| crystal | space group | case | method | remark | result |
|---|---|---|---|---|---|
| Ba<sub>4</sub>SbICl<sub>4</sub> | No. 8 | +0.5% uniaxial deformation along [010] | HSE06 hybrid DFT | - | computed smallest direct gap 2.326 eV |
| Ag2GeTe2S | Cmc21 | at 2 GPa | r2SCAN meta-GGA | without LO-TO splitting | highest zone-center phonon frequency 330 cm-1 |
| Sn5GeSi4 | Imm2 | - | HSE06 hybrid DFT | - | formation energy 0.12 eV/atom |
| Sc<sub>2</sub>Au<sub>2</sub>C | No. 166 | - | HSE06 hybrid DFT | - | computed band gap 0.00 eV |
| ordered NaSn<sub>0.5</sub>Ge<sub>0.5</sub>Cl<sub>3</sub> | No. 146 | -0.5% uniaxial deformation along [1-100] | GGA-PBEsol | - | computed band gap 2.83 eV |
| ordered KSe<sub>0.75</sub>S<sub>0.25</sub> | No. 156 | - | r2SCAN meta-GGA | - | static dielectric constant 6.4 |
| Ta<sub>3</sub>MoAl<sub>2</sub>C<sub>2</sub> | No. 156 | - | r2SCAN meta-GGA | - | density 10.61 g/cm³; mean distance to the nearest neighbour 2.317 Å; lattice constant a 3.068 Å; lattice constant c 13.75 Å; mean distance from the Ta site to its 3 nearest neighbours 2.173 Å |
| ordered Al<sub>2</sub>Ge<sub>0.5</sub>Sn<sub>0.5</sub>O<sub>5</sub> | No. 38 | - | r2SCAN meta-GGA | - | mean electron effective mass 0.43 m_e |
| PtPd<sub>2</sub>Al | No. 69 | - | r2SCAN meta-GGA | - | lattice constant a 7.552 Å; lattice constant b 7.719 Å; lattice constant c 8.033 Å; density 12.34 g/cm³; mean distance to the nearest neighbour 2.559 Å |
| LaYInZn | F-43m | - | PET-OMat-S (machine-learned potential) | - | formation energy -0.42 eV/atom |
| hexagonal LiO | P63/mmc | -1% biaxial strain in the (11-20) plane | r2SCAN meta-GGA | - | energy relative to the unstrained cell 0.958 meV/atom; mean in-plane stress, positive in tension -1.962 GPa |
| Rb<sub>2</sub>AsOF<sub>5</sub> | No. 107 | - | DFT-LDA | - | mean electron effective mass 0.76 m_e |